Computed values

| Compound | Symmetry | Case | Method | Result |
|---|---|---|---|---|
| SrCuIn3 | I4mm | Ba substituting for Sr, 1 in 5 | PBEsol | DOS within ~0.4 eV of E_F 0.402 states/eV per atom |
| strontium vanadium oxide (SrV2O6) | C2/m | (010) surface plane, 3.6 Å thick layer | r2SCAN | electron affinity χ 4.4 eV |
| Pd13Au3 intermetallic | Amm2 | zinc at the palladium position (site 1 of 7), substituted fraction x = 1/26 | PBEsol | DOS within ~0.4 eV of E_F 1.377 states/eV per atom |
| HgZn3S4 | P3m1 | (11-20) surface, 9.6 Å film | HISS | electron affinity χ 3.7 eV |
| lanthanum indium germanide (La2InGe) | Amm2 | neutral vacancy on the germanium sublattice, 28-atom cell, μ_i = μ_i(pure element) | r2SCAN | energy of formation 2.9 eV |
| h-YInO3 | - | molybdenum at the indium position, substituted fraction x = 1/6 | PBEsol | total magnetic moment per cell 0.927 μ_B |
| FeAl6 intermetallic | Cmcm | gallium at the aluminum position (site 2 of 3), substituted fraction x = 1/24 | BEEF-vdW | DOS within ~0.4 eV of E_F 0.342 states/eV per atom |
| Cs2Fe2IBr5 | Cm | - | SevenNet-l3i5 (machine-learned potential) | largest normal-mode wavenumber at the simulation cell's Brillouin-zone center 300.7 cm^-1 |